DFT results

## m-HfO2, La_Hf center, most stable configuration of each charge state
HSE06 results
remark: the supercell may bias an open shell's anisotropy; not checked against measurements
strain derivative of the formation energy in charge state 0 under tensile biaxial strain in the (001) plane: -232 meV/%
formation energy change per unit tensile strain under [100] uniaxial stress, defect charge 0: -49 meV/%

## monoclinic indium gallium zinc oxide (InGaZnO4) [P2/m], (Li_Zn–W_In) defect complex, cations ordered, energetically most favourable configuration at each charge
r2SCAN results
remark: the supercell may bias an open shell's anisotropy; not checked against measurements
biaxial strain coefficient of the formation energy ((001) plane, tensile strain positive) in charge state +1, Fermi energy at the valence-band maximum: 120 meV/%
strain coefficient of the formation energy for uniaxial stress along [100], tension positive, charge state q = +1, EF = VBM: 20 meV/%